Calculated properties

V on C's site in 4H-SiC [P63mc] (4H polytype, quasi-cubic (k) C site, charge +3, V relaxed off the site, like an interstitial beside a vacancy, no free-carrier scattering, 1e20 defects/cm³) was studied in r²SCAN + T-matrix and Boltzmann transport (remark: this method missed its lab check on dopants that give free carriers; the defect's scattering is probably a little low), where its lattice thermal conductivity perpendicular to the c axis at 300 K equals 151 W m⁻¹ K⁻¹ and its lattice thermal conductivity along the c axis at 300 K equals 142 W m⁻¹ K⁻¹.